Computed values

(100) Sn5SSe4 surface [C2/m, #12], thickness t = 12.1 Å by LDA (remark: doubtful: the cells may differ in a second way, such as a distortion that only some of them made, so their differences needn't come from the stated change) → computed VBM–CBM gap 0.7 eV
Au5AgGa [P4/mmm, #123], Li incorporated on the Ga sublattice, 1 out of 4 by r2SCAN+SOC (remark: doubtful: it includes the strain energy of another functional's geometry) → substitutional energy -0.2 eV
La2Pt4Al3Si [P-4m2, #115], neutral missing La atom, 30-atom cell, μi = μi(pure element) by PET-OMAD-S (machine-learned potential) → formation energy E_f 3.8 eV
Mg4BeZnS4Se2 [Amm2, #38] by PET-OMat-S+D3(BJ) (machine-learned potential) (remark: doubtful: the cell and its end members may not have kept one structure) → enthalpy of mixing ΔH_mix from the I4mm end members Mg2ZnS2Se and Mg2BeS2Se 2.418 meV atom⁻¹
tetragonal zinc orthotitanate, Ge incorporated on the Zn sublattice (6-fold site), 1 out of 8 by DSH → computed width of the largest electronic gap close to EF 2.527 eV, computed energy gap between occupied and unoccupied states 1.772 eV; vs experiment: undoped Zn2TiO4 (cubic inverse spinel, Fd-3m): optical gap 3.44 eV (direct Tauc plot, phase assigned within multiphase powder, diffuse reflectance Tauc plot)
Cr2TiO4 [C2/c, #15], neutral missing O atom, supercell of 28 atoms by HSE06 → computed width of the largest electronic gap close to EF 2.485 eV, computed energy gap between occupied and unoccupied states 2.485 eV, cell spin magnetic moment 0.000 μB, max. atomic spin moment ms 3.229 μB
Mo3SnS7Te [P3m1, #156], Cr incorporated on the Mo sublattice (site 1 of 3), 1 out of 9 by r2SCAN (remark: doubtful: it includes the strain energy of another functional's geometry) → substitutional energy 1.2 eV
TiIrZn2 [F-43m], (110) surface, 10.8 Å film by r2SCAN (remark: doubtful: the cell's symmetry or starting geometry may have kept it from a lower structure) → density of states within about 0.2 eV of the Fermi energy 0.664 states/eV per atom
YGa3 [Pm-3m, #221], La incorporated on the Y sublattice, 1 out of 8 by LDA (remark: doubtful: it includes the strain energy of another functional's geometry) → substitutional energy 0.6 eV
Mg3Cd3SSe5 [Cm, #8], Bi incorporated on the Mg sublattice (site 2 of 3), 1 out of 9 by AM05 (remark: doubtful: the moment doesn't fit the electron count, so bands are partly filled on this k-mesh) → cell spin magnetic moment 0.773 μB, max. atomic spin moment ms 0.263 μB
Ti2CrIr [Fm-3m] by PBEsol+DMFT → maximum long-time d-shell magnetic moment in the paramagnetic phase 0.671 μB, largest unscreened (instantaneous) d-shell local moment 2.065 μB
B2NP [Pmn2_1, #31] by HSE06 → computed width of the largest electronic gap close to EF 1.097 eV, computed energy gap between occupied and unoccupied states 1.097 eV
AuAsTe [P-1], (100) surface, 11.8 Å film by rev-vdW-DF2 → WF 4.9 eV
Rb2PdAgF6 [I4/mmm, #139], neutral native Ag interstitial, 30-atom cell, μi = μi(pure element) by PBEsol → formation energy E_f 2.1 eV
SrScCuTe3 [Cmcm] by r2SCAN → unit-cell parameter a 4.260 Å, unit-cell parameter b 14.38 Å, unit-cell edge length c 10.99 Å
CaLaBi6 [P4/mmm, #123], In incorporated on the Bi sublattice (next to 8 Bi and 4 Ca), 1 out of 24 by LDA → density of states within about 0.4 eV of the Fermi energy 0.583 states/eV per atom
Pd4Co3NiGe4 [I-42m] by MS-PBEl (remark: doubtful: it includes the strain energy of another functional's geometry) → ΔHf -0.4 eV atom⁻¹
ScZr4 [C2/m, #12], neutral H in an interstitial position, Sc-rich limit, 30-atom supercell by MACE-MPA-0 (machine-learned potential) → formation energy E_f -0.7 eV
Na2LiCoH6 [P-3m1, #164] by r2SCAN → ΔHf -0.3 eV atom⁻¹
zinc tungstate (ZnWO4) [P2_1/c, #14], (010) slab, thickness t = 4.7 Å by HISS (remark: doubtful: the cells may differ in a second way, such as a distortion that only some of them made, so their differences needn't come from the stated change) → computed VBM–CBM gap 5.2 eV
HfV3Ga2N2 [P3m1, #156], neutral missing Ga atom (next to 6 Ga, 3 Hf and 3 V), supercell of 32 atoms by r2SCAN → average outward breathing displacement of the defect's nearest neighbours 0.000 Å, maximum host-atom displacement Δr_max 0.064 Å
chromium gallium carbide (Cr2GaC) [R-3m, #166], (11-20) slab, thickness t = 5.7 Å by PBEsol → surface energy σ 2.6 J/m2
SnSi4Ge4C [Cm, #8] by MACE-MPA-0 (machine-learned potential) → longitudinal acoustic velocity (polycrystalline average) 5.011 km/s, polycrystalline transverse sound velocity 2.646 km/s, Debye temperature ΘD from the average sound velocity 322.6 K
(11-20) SrAs surface [P-6m2, #187], thickness t = 7.2 Å by r2SCAN+SOC (remark: doubtful: it includes the strain energy of another functional's geometry) → surface energy σ 0.9 J/m2